| crystal | space group | method | nearest neighbours (V–Rh) [Å] | nearest neighbours (Co–Rh) [Å] | nearest neighbours (V–Co) [Å] |
|---|---|---|---|---|---|
| intermetallic V3Co2Rh3 | Pmmm | r2SCAN | 2.56 | 2.58 | 2.60 |